Pd2TeSe3 (space group Pc), -0.75% biaxial strain in the (010) plane
functional: EV93
density of states within about 0.4 eV of the Fermi energy: 0.585 states/eV per atom

Ge₇Si₆C (space group R3m, No. 160)
functional: MS1
density of states within about 0.4 eV of the Fermi energy: 0.042 states/eV per atom

NbSTe (space group F4̄3m, No. 216)
functional: mBEEF
density of states within about 0.4 eV of the Fermi energy: 0.625 states/eV per atom

TiAl2 (space group I41/amd)
functional: LDA
density of states within about 0.4 eV of the Fermi energy: 0.461 states/eV per atom

L10 MnPt
functional: r²SCAN
remark: doubtful: the run may have ended in a false, metastable or unconverged electronic or spin state
density of states within about 0.4 eV of the Fermi energy: 0.361 states/eV per atom
maximum atom-resolved spin moment: 3.892 μB
observed: ordered moment 4.3 μB (for Mn, neutron diffraction)

V2Se3Te (space group P-6m2)
functional: rev-vdW-DF2
density of states within about 0.4 eV of the Fermi energy: 0.584 states/eV per atom
spin polarisation near the Fermi level: -23.56 %
maximum atom-resolved spin moment: 0.874 μB

Ni₈Pt₂FeMn₅ (space group P1̄, No. 2), -3% biaxial strain in the (001) plane
functional: r²SCAN
density of states within about 0.4 eV of the Fermi energy: 0.550 states/eV per atom
spin polarisation near the Fermi level: -35.66 %
maximum atom-resolved spin moment: 3.723 μB

W2Co3NiSi6 (space group R3m)
functional: mBEEF
density of states within about 0.4 eV of the Fermi energy: 0.450 states/eV per atom

ordered SrHf₀.₅Zr₀.₅P₂ (space group Cmmm, No. 65), P2/m order with 62% unlike pairs
functional: GAM
density of states within about 0.4 eV of the Fermi energy: 0.263 states/eV per atom

Bi₈Ru₄PdNi₃ (space group P3̄m1, No. 164)
functional: SOGGA
density of states within about 0.4 eV of the Fermi energy: 0.719 states/eV per atom

Mo₃NbS₂Se₆ (space group P6̄m2, No. 187)
functional: rev-vdW-DF2
density of states within about 0.4 eV of the Fermi energy: 0.211 states/eV per atom

NbHf₃O₈ (space group P4̄m2, No. 115), -0.75% biaxial strain in the (001) plane
functional: PBEsol
remark: doubtful: the average over energy may be far from the value at the Fermi level itself, and can even change the other way
density of states within about 0.4 eV of the Fermi energy: 0.301 states/eV per atom

Y₂Ge₂Te₇ (space group C2/m, No. 12)
functional: r2SCAN-L
density of states within about 0.4 eV of the Fermi energy: 0.364 states/eV per atom

NpSb₂ (neptunium diantimonide) (space group Cmce, No. 64)
functional: PBEsol
density of states within about 0.4 eV of the Fermi energy: 2.271 states/eV per atom
spin polarisation near the Fermi level: 85.02 %
maximum atom-resolved spin moment: 3.513 μB
observed: ordered moment 1.9 μB (LaSb2 type, for Np)

Mo₁₀B₄AsP (space group I422, No. 97), -1% uniaxial strain along [100]
functional: r2SCAN+D3(BJ)
density of states within about 0.4 eV of the Fermi energy: 0.617 states/eV per atom
ΔE vs. the undeformed cell: 1.349 meV per atom
σ (uniaxial, tension positive): -3.515 GPa

WSi₂ (tungsten disilicide) (space group Pnma, No. 62), -0.8% biaxial strain in the (001) plane
functional: LDA
density of states within about 0.4 eV of the Fermi energy: 0.105 states/eV per atom
ΔE vs. the undeformed cell: 2.694 meV per atom
direction-averaged in-plane stress σ_ip (positive for tension): -3.878 GPa